Calculations on the (Nb_Hf + Si_Hf) complex in monoclinic hafnium dioxide (space group No. 14) (charge +1, C1 symmetry, local vibrational mode: the 2nd highest of 2, mainly a stretch of O-Si) with DFT-r2SCAN (remark: may lie within the host's longitudinal optical band) yield a fraction of the mode's kinetic energy on one O atom 1.66 Å from the defect Si atom of 0.59, a proportion of the vibrational mode's kinetic energy localised on the silicon of the defect of 0.24 and a fraction of the mode's kinetic energy on one O atom 1.72 Å from the defect Si atom of 0.05.
With RPBE//rev-vdW-DF2, we obtain for the reaction Ti(CH3CH(CH3)O)4* → Ti(CH3CH(CH3)O)3* + CH3CH(CH3)O* on Si-terminated C54-TiSi2(111) precovered with 17.6 Ti per nm² (1.82 nm² cell) (remark: an adsorbed state may be short-lived; only an estimate, as no saddle converged) an activation energy from the adsorbed reactant of 0.19 eV.
Calculations on Mo adatom on free-standing 1L 1H-MoTe2 with one top-face Te atom exchanged for O (where it lands from above) with r2SCAN+rVV10 (remark: this method missed its lab check) yield a Δz from the sheet mid-plane (positive upward) of 2.69 Å.
With PBE0-D3(BJ)/SMD//B3LYP-D4, we obtain for the aqueous cleavage of the Si-O bond of Si(OH)-O at a bridgehead of the cage Si(OSiH2O)3SiH (a cluster model of SiO2) by H3PO4 (3 further explicit waters, etchant at 1 mol/L, associative path) (remark: this method missed its lab check) a complexation free energy at 25 °C (reactant complex minus separated reactants) of 15.3 kJ mol⁻¹, a free energy of the Si–O bond-forming transition state TS1 relative to the isolated reactants at 25 °C of 61.9 kJ mol⁻¹, a Gibbs free energy change for forming the intermediate adduct from the separated reactants at 25 °C of 52.1 kJ mol⁻¹, a free-energy change from the separated reactants to the second transition state (Si–O bond scission accompanied by hydrogen transfer) at 25 °C of 70.2 kJ mol⁻¹ and a ΔG_PC relative to isolated reactants (T = 25 °C) of 12.2 kJ mol⁻¹.
With PBEsol ΔSCF on r2SCAN+rVV10 geometries, we obtain for a surface O atom (bonded to Si, and to Al of the adsorbate; 2.2 Å below the adsorbate-free surface's top heavy atom) beside reacted AlMe3 (split into C2H6Al (on O) and CH3 (on Si)) on amorphous SiO2 surface with OH at an areal density of 4.1 nm⁻² (coverage 0.69 per nm²) (remark: its lab check passed, but had no case like this; one small patch, and a learned potential made the glass; the surface is metastable, as it has a lower form; other products may be lower) an O 1s binding energy (referenced to the vacuum level of the adsorbate-free surface, calibrated to one measured line) of 536.61 eV and an E_B(O 1s) − E_B(substrate O 1s) of -1.55 eV.
Calculations on B_i in diamond cubic elemental silicon (charge 0, spin 1/2, about Cs symmetry, nucleus: Si with 4 Si at 2.35 to 2.36 Å, 5.61 Å from the atom with the most spin, mean of 2 alike) with r2SCAN on HSE06 geometries (remark: this charge is never the stable one) yield a Voronoi atomic spin population ρ of 0.021 electrons.
Calculations on a Ge atom (bonded to 1 Si at 2.41 Å and 3 Ge at 2.44 to 2.48 Å; 1.9 Å into the Si0.25Ge0.75 from the interface) in a stack of SiO2 on relaxed Si0.25Ge0.75(001) with HSE06 ΔSCF (remark: atoms' shifts narrowly missed their lab check; one small model of the interface; the alloy is an ordered stand-in) yield a ΔE_B(Ge 2p) referenced to the average line position inside the Si0.25Ge0.75 of 0.00 eV.
Calculations on gaseous LaI2(OH) (name: hydroxodiiodolanthanum) with ωB97M-V//ωB97X-D3(BJ) (remark: not checked against measurements) yield an IP_vert of 9.26 eV, an adiabatic ionization energy (AIE) including structural rearrangement of the cation of 8.30 eV and an adiabatic electron affinity of 1.20 eV.
With r2SCAN+rVV10, we obtain for polar Pca2₁ HfO2 with cation-site fractions of 6.25% La and 3.12% W (stress-free, one quasi-random Hf29La2WO64 cell, uniform polarization reversal with oxygen crossing the cation planes, through Pbcm) (remark: this method missed its lab check; real films switch at far lower fields) a forward-switching intrinsic E_c, from the steepest gradient of the energy–polarization path of 17.6 MV/cm and an intrinsic E_c from the steepest slope of the path (backward) of 17.5 MV/cm.
Calculations on gaseous MoO(NH2)⁻ (anion of: amidooxomolybdenum) with ωB97M-V//ωB97X-D3(BJ) yield a spin multiplicity of the ground state of 3.
Calculations on one Hf atom adsorbed on suspended graphene with an SW(55-77) defect (at the transition state for passing through) with r2SCAN+rVV10 yield an atom–sheet distance, measured from the sheet's mid-plane of 0.05 Å, an atoms-in-molecules (AIM) charge on Hf of 2.15 e, a Hirshfeld-partitioned spin magnetization on Hf of 0.00 μB, a net spin moment of 0 μB, a shortest hafnium–carbon distance of 2.04 Å and a sheet deformation energy of 10.86 eV.
Calculations on wurtzite GaN doped with 25% Y on the cation sites (stress-free, one quasi-random Ga36Y12N48 cell, single domain) with DFT (LDA) (remark: not checked against measurements) yield a stiffness matrix element C11 of 263 GPa, a stiffness matrix element C12 of 135 GPa, a stiffness matrix element C13 of 120 GPa, a stiffness matrix element C33 of 247 GPa and a stiffness matrix element C44 of 69 GPa.
With HSE06 on r2SCAN geometries, we obtain for a Ga atom (bonded to 4 O; 3.04 Å from the defect) at interstitial H (charge +1; as a hydroxyl; nearest metals In at 2.3 Å, Zn at 2.4 Å, Zn at 2.4 Å, Ga at 2.7 Å and In at 2.8 Å) in a-InGaZnO4 cooled at a rate of 3 × 10¹² K/s (remark: such values missed their lab check; a learned potential made the glass; includes a lasting rearrangement of the glass) a C_Q (e²qQ/h) of ⁷¹Ga of -27.0 MHz.
Calculations on slip by 1/2[1-10] on (111) in CoSi2 (space group Fm-3m) (between atomic planes 1.49 Å apart, under 2% compressive biaxial strain in the plane) with LDA on r2SCAN geometries (remark: not checked against measurements) yield an unstable stacking energy, atoms relaxed laterally as well as along the fault normal of 1757 mJ/m².
Calculations on Si at the (11-24)[1-100] symmetric tilt grain boundary in hcp Ru (1.55 solute atoms per nm²) with DFT-r2SCAN (remark: this method missed its lab check) yield a segregation energy at the most favorable segregation site, referenced to the lowest-energy bulk Ru site (negative means segregation is favorable) of -1.17 eV.
With r2SCAN+rVV10, we obtain for one Li atom on free-standing pristine monolayer 1H-MoS2, at 4% biaxial tension (where it lands) (remark: the spin state depends on the k-mesh) a Hirshfeld-partitioned spin magnetization on Li of 0.00 μB and a net spin moment of 1 μB.